Calculated properties

Q: What does r2SCAN meta-GGA give for PtRuNb14 (space group Cmmm)?
A: The Bader partial charge averaged over Nb sites is 0.22 e, the Bader partial charge averaged over Ru sites is -1.28 e and the Bader partial charge averaged over Pt sites is -1.77 e.